Simulation summary

[DFT (r2SCAN)] monoclinic Ba2ZnO2Br2 [C2/m] (remark: doubtful: two programs disagree under PBEsol): hole conductivity effective mass (directional harmonic mean) = 3.020 m₀
[DFT (r2SCAN)] rhombohedral InB3Sb2As2 [R3m]: E_f = 0.23 eV atom⁻¹
[TASK] monoclinic SnSi7 [Cm], +0.8% biaxial strain parallel to (001): calculated direct band gap = 1.045 eV
[MACE-MPA-0 (machine-learned potential)] Ca2Pd3Sb [R-3m]: elastic modulus C44 = 22.81 GPa, ν (Hill average) = 0.312, aggregate compressional wave velocity VP = 4.019 km s⁻¹, polycrystalline transverse sound velocity = 2.102 km s⁻¹, Debye temperature from elastic constants = 255.7 K